Calculated properties

Task: estimate the HSE result for Au2ZnSiTe4 in I-4.
Answer: calculated VBM–CBM gap 0.65 eV

Q: What does GGA-PBEsol give for half-Heusler ScPtSb in F-43m (-3% biaxial strain in the (110) plane) (remark: without LO-TO splitting)?
A: The ω_max(Γ) is 258 cm⁻¹.

Task: estimate the GGA-PBEsol result for ZnSnBi2 in I-42d (+0.75% uniaxial strain along [001]).
Answer: lowest q = 0 optical phonon frequency ν_opt (minus sign if imaginary) 25.63 cm⁻¹

Q: What does GGA-PBEsol give for LaIr2Zn2B in P4/mmm?
A: The elastic constant C33 is 256.9 GPa, the elastic constant C44 is 72.90 GPa, the unscreened plasma energy averaged over polarisation directions is 2.753 eV, the ħω_p,ab is 2.611 eV, the unscreened plasma frequency along c is 3.016 eV and the ⟨ρλ⟩ (orientational average) is 33.16 10⁻¹⁶ Ω m².